First-principles data

| Compound | Symmetry | Theory | Result |
|---|---|---|---|
| Sc3PN (130) | Cmcm, no. 63 | r2SCAN meta-GGA | surface energy σ 1.14 J m⁻² |
| Ca2CdTe3 | Pnma, no. 62 | HSE06 hybrid DFT | calculated minimum direct energy gap 2.32 eV; bandgap calculated with spin–orbit coupling (SOC) 2.09 eV |